Zn14Ta13S15 (#115), wavelength: 555, thickness: 200 by r2SCAN, from the optical spectrum → Drude plasma frequency 1.92 eV
AgBr2 (#129) by r2SCAN, from the optical spectrum → Drude plasma frequency 4.98 eV
CaLaC4 (I41/amd) by r2SCAN, from the optical spectrum → Drude plasma frequency 3.61 eV
tin sesquisulfide (#166) by r2SCAN, from the optical spectrum → Drude plasma frequency 2.81 eV
Pd2GaVO4 (#166) by r2SCAN, from the optical spectrum → Drude plasma frequency 3.26 eV
La4NiTe4 (#215) by r2SCAN, from the optical spectrum → Drude plasma frequency 3.82 eV
Sr3YO4 (#221) by r2SCAN, from the optical spectrum → Drude plasma frequency 3.79 eV
Mg2AlSiB4 (P-6m2) by r2SCAN, from the optical spectrum → Drude plasma frequency 6.50 eV
Sr2Nd4Y2Bi4O6Te (#107) by r2SCAN, from the optical spectrum → Drude plasma frequency 4.38 eV
CaAl (#63) by r2SCAN, from the optical spectrum → Drude plasma frequency 4.33 eV
Sr2TiWO6 (Fm-3m) by r2SCAN, from the optical spectrum → Drude plasma frequency 4.58 eV
Li3Mg3Pd3Si2P (#44) by r2SCAN, from the optical spectrum → Drude plasma frequency 4.56 eV
Ca5Sm2Rh (#166) by r2SCAN, from the optical spectrum → Drude plasma frequency 3.04 eV
Ca2LaY5Te8 (#12) by r2SCAN+rVV10, from the optical spectrum → Drude plasma frequency 4.21 eV
Au10Ga2Al33N35 (#156), wavelength: 555, thickness: 200 by r2SCAN, from the optical spectrum → Drude plasma frequency 2.73 eV
Mg3Zr9C2N10 (#157) by r2SCAN, from the optical spectrum → Drude plasma frequency 3.06 eV